Formula & System & Functional & Remark & Result \\
\hline
gas-phase dissociative ionization e⁻ + CH2=C=O → CH2C + O⁺ + 2 e⁻ & parent molecule: ketene & ωB97M-V//ωB97X-D3(BJ) & unsure, as CCSD(T) disagrees & thermochemical threshold energy at 0 K 21.06 eV \\
a-MoO$_{3}$ surface (4.1 OH nm⁻²) representing the native oxide of molybdenum & reaction O-H* + Ru(EtCp)2 → O-Ru(EtCp)* + EtCpH (Ru(EtCp)2 = bis(ethylcyclopentadienyl)ruthenium), 1.46 nm² cell, gas at 10 Pa & transition-state theory on rev-vdW-DF2//r2SCAN+rVV10 & not checked against measurements; one patch of a glass that a learned potential made & Arrhenius activation energy of desorption of the gaseous product (250 °C) 1.00 eV; log10 of the rate constant of desorption of the gaseous product in s⁻¹ (250 °C) 9.1 \\
amorphous InGaZnO4 of low density (4.75 g/cm³) & O atom (bonded to 2 Ga and 1 Zn; 3.44 Å from the defect) at interstitial H (charge +1; as a hydroxyl; nearest metals Ga at 2.3 Å, Ga at 2.6 Å, In at 2.7 Å, Ga at 2.9 Å and Ga at 3.1 Å) & r2SCAN & not checked against measurements; a learned potential made the glass; includes a lasting rearrangement of the glass; without the cell's charged background, about 0.2 eV higher per unit of positive charge; with the core hole its sign may differ & initial-state O 1s binding-energy shift (relative to its element's mean in the defect-free film) 0.01 eV; initial-state O 1s binding-energy shift (relative to the same atom without the defect) 0.34 eV \\
GaN (000$\bar{1}$) surface, 2×2, Ga adatoms, otherwise adsorbate-free & reaction H2(g) → H* + H* (dissociative adsorption; H goes to the N rest atom and H to the Ga adatom) at an adatom and the nearest rest atom (bare Ga and bare N), 1.05 nm² cell & transition-state theory on HSE06-D3(BJ)//r2SCAN+rVV10 & r2SCAN+rVV10 missed its lab check on barriers & log10 of the rate of crossing the barrier in s⁻¹ (from the gas at 1 Torr, per free site, 700 °C) 2.6; log10 of the rate of crossing the barrier in s⁻¹ (from the gas at 1 Torr, per free site, 900 °C) 2.8; log10 of the rate of crossing the barrier in s⁻¹ (from the gas at 1 Torr, per free site, 1100 °C) 3.0 \\
SiCl$_{2}$N(CH$_{3}$)$_{2}$* → N(CH$_{3}$)$_{2}$* + SiCl$_{2}$* on Si-terminated tetragonal WSi$_{2}$(112) & - & optB88-vdW//rev-vdW-DF2 & not checked against measurements & reaction energy (each species adsorbed separately) 0.14 eV \\
unsupported (010) nanosheet comprising 6 cationic layers of m-HfO$_{2}$ (P21/c) & with 2 × (O added as a peroxide) on each face per 26 Å² cell & r2SCAN+rVV10 & not checked against measurements & mean bond length of O bound to 4 cations (at the surface) 2.19 Å; mean Bader charge of O bound to 4 cations (at the surface) -1.34 e; mean bond length of peroxide O bound to 2 cations (at the surface) 2.15 Å; mean Bader charge of peroxide O bound to 2 cations (at the surface) -0.65 e \\
gas-phase reaction Si(CH3)3(N(C(CH3)(NCH(CH3)2))(CH(CH3)2)) → CH3CH(CH3)NC(CH3)NC(CH3)CH3 + SiH(CH3)3 & - & RPBE//PBE0-D3(BJ) & not checked against measurements & reaction enthalpy at 298 K 41.5 kJ/mol \\
the reaction MoO2Cl2* → MoOCl2* + O* on Mo(110) precovered with 5.3 Cl per nm² & 1.12 nm² cell & harmonic transition-state theory on rev-vdW-DF2 & this method missed its lab check on clean surfaces' barriers; the layer rearranges into a higher form than its reference, and a lower one may exist; an adsorbed state may be short-lived; it may split as it lands; may be too fast, as any rise to the separated fragments isn't counted & log10 of the forward rate constant in s⁻¹ (200 °C) 10.2; log10 of the forward rate constant in s⁻¹ (300 °C) 10.6; log10 of the forward rate constant in s⁻¹ (400 °C) 10.9 \\
Li and Zr co-doped wurtzite GaN (12.5% and 25% of cation sites, respectively) & stress-free, one quasi-random Ga30Zr12Li6N48 cell, single domain & LDA & the same calculation in r2SCAN+rVV10 missed its lab check & piezoelectric constant d33 28.0 pm/V; piezoelectric constant d31 -9.8 pm/V; piezoelectric constant d15 -3.4 pm/V; piezoelectric constant d33,f of a clamped film (along c) 16.04 pm/V \\
bond scission of adsorbed CH$_{3}$C(O)O that gives CH$_{2}$C(O)O* and H* on nickel (111) & - & r2SCAN+rVV10//rev-vdW-DF2 & the same calculation in rev-vdW-DF2 missed its lab check & activation barrier from the adsorbed reactant 1.25 eV \\
bare monoclinic ZrO2(-111) & ordered monolayer of the thiol C10H5F17S (R-SH → RS* + H*, R = 1H,1H,2H,2H-perfluorodecyl, H* on a surface anion), 3.38 molecules per nm², 3 per cell & optB88-vdW on rev-vdW-DF2 geometries & this kind of calculation missed its lab check; such changes were mostly too negative; protons moved, so the layer isn't quite the equation's product & change in work function on coating (the step in the vacuum level, with no band bending) 0.42 eV \\
CH$_{3}$CC adsorbate on Ru(0001) & - & optB88-vdW//rev-vdW-DF2 & the same calculation in rev-vdW-DF2 missed its lab check & formation energy (against CH4(g) and H2(g)) 2.34 eV \\